First-principles data

Q: What does r2SCAN give for a V_O-C_O pair in β-Ga2O3 (charge -2, at a 4-fold site of O and a 3-fold site of O, C1 symmetry, local vibrational mode: the only one, mainly a stretch of Ga-C) (remark: its lab check passed, but had no case like this)?
A: The harmonic wavenumber is 935 cm-1 and the harmonic vibrational wavenumber after ¹²C → ¹³C isotopic substitution of the defect's C is 903 cm-1.

Q: What does r²SCAN+rVV10 give for the band of the antisymmetric Hf-Cl stretch of Cl bonded to Hf (one mode per cell) at the reacting site after the step N-H* + HfCl4 → N-HfCl3* + HCl on α-cristobalite SiO2(101) slab bearing 4.9 NH2 per square nanometer of surface (cell area 1.6 nm²) (remark: such values missed their lab check in r2SCAN+rVV10; one of several forms of this termination; the product may have lower forms; less sure, as it couples to atoms that were held)?
A: The harmonic wavenumber is 316 cm-1 and the harmonic frequency ω of the deuterated analog (D for H) is 314 cm-1.

Q: What does r2SCAN give for a H_i-Al_Si pair in 4H-CSi (4H polytype, charge 0, Cs symmetry, local vibrational mode: the 2nd highest of 4, a bend or wag of H across its bond to C)?
A: The harmonic wavenumber is 1321 cm-1, the harmonic wavenumber with deuterium substituted for the hydrogen atom of the defect is 1003 cm-1 and the harmonic LVM frequency ω with ¹³C instead of ¹²C at one C neighbor 1.10 Å from the defect H atom is 1316 cm-1.

Task: estimate the RPBE at r²SCAN's lattice result for P_In in bixbyite In2O3 in Ia-3, no. 206 (charge +2, C2 symmetry, local vibrational mode: the 3rd highest of 4) (remark: its lab check passed, but had no case like this).
Answer: harmonic wavenumber 849 cm-1

Q: What does RPBE give for a H_i-N_Ge pair in Ge (at the measured lattice, charge 0, C3v symmetry, local vibrational mode: the 3rd highest of 4)?
A: The ω_harm (64-site cell, 1 k-point) is 420 cm-1.

Task: estimate the rev-vdW-DF2 result for the band of the rock of CH3 bonded to N (the highest in wavenumber of 3 such; one mode per cell) at the reacting site after the step O-H* + SiMe2(NMe2)2 → O-SiMe2(NMe2)* + HNMe2 on (-111) facet of monoclinic HfO2 hydroxylated to 2.3 terminal and 2.3 bridging OH sites per nm² (cell area 1.3 nm²) (remark: such values missed their lab check in r2SCAN+rVV10; the product may have lower forms).
Answer: harmonic wavenumber 1203 cm-1

Q: What does ωB97X-D3(BJ) give for gaseous BH2I (name: iodoborane)?
A: The harmonic vibrational wavenumber (mode 1 of 6, in increasing order) is 619 cm-1, the harmonic vibrational wavenumber (mode 2 of 6, in increasing order) is 762 cm-1, the harmonic vibrational wavenumber (mode 3 of 6, in increasing order) is 946 cm-1, the harmonic vibrational wavenumber (mode 4 of 6, in increasing order) is 1189 cm-1, the harmonic vibrational wavenumber (mode 5 of 6, in increasing order) is 2639 cm-1 and the harmonic vibrational wavenumber (mode 6 of 6, in increasing order) is 2762 cm-1.

Task: estimate the r2SCAN result for a C_Si-Al_Si pair in beta-N4Si3 (charge -1, Cs symmetry, local vibrational mode: the highest of 2, in a phonon gap) (remark: its lab check passed, but had no case like this).
Answer: harmonic wavenumber 804 cm-1 and harmonic vibrational wavenumber after ¹²C → ¹³C isotopic substitution of the defect's C 798 cm-1